the gas-phase ligand exchange Nb(CH3)3Cl2 + SiH2Cl2 → Nb(CH3)2Cl3 + SiH2ClCH3; ωB97X-D3(BJ); ΔS_rxn at 298 K and 1 bar: 2.1 J/(mol K); zero-point energy correction to the reaction enthalpy: 4.7 kJ/mol
exchange reaction ZnCl2(g) + AlI3(g) → ZnClI(g) + AlClI2(g); ωB97X-D3(BJ); ΔS_rxn at 298 K and 1 bar: 16.5 J/(mol K); zero-point energy correction to the reaction enthalpy: 0.3 kJ/mol
oxidative addition step Ir(acac)(CO) (g) + HI (g) → IrH(acac)I(CO) (g), acac: acetylacetonate; ωB97X-D3(BJ); ΔS_rxn at 298 K and 1 bar: -146.6 J/(mol K); zero-point energy correction to the reaction enthalpy: 10.1 kJ/mol
the gas-phase ligand exchange InF3 + Al(C2H5)3 → In(C2H5)F2 + Al(C2H5)2F; ωB97X-D3(BJ); ΔS_rxn at 298 K and 1 bar: 18.6 J/(mol K); zero-point energy correction to the reaction enthalpy: 4.3 kJ/mol
exchange reaction TaCl5(g) + SiH(CH3)3(g) → TaHCl4(g) + SiCl(CH3)3(g); ωB97X-D3(BJ); ΔS_rxn at 298 K and 1 bar: 13.6 J/(mol K); zero-point energy correction to the reaction enthalpy: -0.1 kJ/mol
gas-phase reaction CH3CH2SH + Si(OCH3)(OSiH3)3 → Si(OH)(OSiH3)3 + CH3CH2SCH3, second reactant: a molecular model of a methoxy group; surface modeled: silica; ωB97X-D3(BJ); ΔS_rxn at 298 K and 1 bar: -0.1 J/(mol K); zero-point energy correction to the reaction enthalpy: 2.5 kJ/mol
gas-phase reaction RuO4 + Si(NH2)4 → RuO3(NHSi(NH2)3)(OH), second reactant: a molecular model of an amino group; surface modeled: silicon nitride; ωB97X-D3(BJ) (remark: a species has a lower, rearranged form); ΔS_rxn at 298 K and 1 bar: -135.0 J/(mol K); zero-point energy correction to the reaction enthalpy: 2.6 kJ/mol
the gas-phase oxygen transfer Pt(CH3)2 + N2O → PtO(CH3)2 + N2; ωB97X-D3(BJ); ΔS_rxn at 298 K and 1 bar: -3.4 J/(mol K); zero-point energy correction to the reaction enthalpy: -5.5 kJ/mol
the gas-phase protolysis RhCl3 + HI → RhCl2I + HCl; ωB97X-D3(BJ) (remark: a ground state's spin is unsure); ΔS_rxn at 298 K and 1 bar: 10.5 J/(mol K); zero-point energy correction to the reaction enthalpy: 1.8 kJ/mol
gas-phase silylation reaction TiF4 + Si2H6 → Ti(SiH3)F3 + SiH3F; ωB97X-D3(BJ); ΔS_rxn at 298 K and 1 bar: 21.7 J/(mol K); zero-point energy correction to the reaction enthalpy: 0.4 kJ/mol
bimolecular gas-phase abstraction step SiCl3 + WCl6 → SiCl4 + WCl5; ωB97X-D3(BJ); ΔS_rxn at 298 K and 1 bar: 2.8 J/(mol K); zero-point energy correction to the reaction enthalpy: 2.0 kJ/mol
bimolecular gas-phase abstraction step CH3 + ZrF4 → CH3F + ZrF3; ωB97X-D3(BJ); ΔS_rxn at 298 K and 1 bar: 18.3 J/(mol K); zero-point energy correction to the reaction enthalpy: 18.2 kJ/mol
gas-phase reaction Si(OCH3)3(CH2CH2CH3) + SiH3NHSiH3 → Si(OCH3)2(N(SiH3)2)(CH2CH2CH3) + CH3OH, second reactant: a molecular model of an imide bridge; surface modeled: silicon nitride; ωB97X-D3(BJ); ΔS_rxn at 298 K and 1 bar: -29.0 J/(mol K); zero-point energy correction to the reaction enthalpy: 1.1 kJ/mol
gas-phase reaction of RhCl(CO) with CH4 giving the oxidative-addition product RhH(CH3)Cl(CO); ωB97X-D3(BJ); ΔS_rxn at 298 K and 1 bar: -127.2 J/(mol K); zero-point energy correction to the reaction enthalpy: 3.1 kJ/mol
the gas-phase silylation Mo(N(CH3)2)4 + SiH4 → Mo(N(CH3)2)3(SiH3) + HN(CH3)2; ωB97X-D3(BJ) (remark: a ground state's spin is unsure); ΔS_rxn at 298 K and 1 bar: 66.7 J/(mol K); zero-point energy correction to the reaction enthalpy: 8.0 kJ/mol
the gas-phase protolysis BF3 + HCl → BClF2 + HF; ωB97X-D3(BJ); ΔS_rxn at 298 K and 1 bar: 7.9 J/(mol K); zero-point energy correction to the reaction enthalpy: 2.3 kJ/mol